1. gaseous WFCl5⁺, doublet, cation of: pentachlorofluorotungsten: ωB97X-D3(BJ) largest Cl-W-F angle 172 degrees